Calculated properties

one-shot HSE06 on r2SCAN+rVV10 orbitals and geometries run on vacuum-separated Hf₀.₅Zr₀.₅O₂ (001) slab containing 6 cation layers and constructed from the monoclinic structure (space group P21/c), Hf and Zr in alternate planes, with 1 × (O replaced by 2 Cl) on each face per 27 Å² cell (remark: not checked against measurements; the k-mesh can miss a band edge) finished: ionisation energy (face with the higher vacuum level) = 9.06 eV, ionisation energy (face with the lower vacuum level) = 8.65 eV, electron affinity (face with the higher vacuum level) = 4.07 eV, electron affinity (face with the lower vacuum level) = 3.66 eV, theoretical band gap (counting any surface states) = 4.99 eV
one-shot HSE06 on r2SCAN+rVV10 orbitals and geometries run on vacuum-separated HfO₂ (-101) slab containing 16 cation layers and constructed from the monoclinic structure (space group P21/c), bare (remark: not checked against measurements; the k-mesh can miss a band edge) finished: ionisation energy (mean of both faces) = 7.64 eV, electron affinity (mean of both faces) = 1.94 eV, theoretical band gap (counting any surface states) = 5.71 eV
r2SCAN+rVV10 run on vacuum-separated ZrO₂ (110) slab containing 8 cation layers and constructed from the monoclinic structure (space group P21/c), with 3 × (O replaced by 2 F) on each face per 39 Å² cell (remark: not checked against measurements; the k-mesh can miss a band edge) finished: ionisation energy (mean of both faces) = 9.79 eV, electron affinity (mean of both faces) = 5.42 eV, theoretical band gap (counting any surface states) = 4.37 eV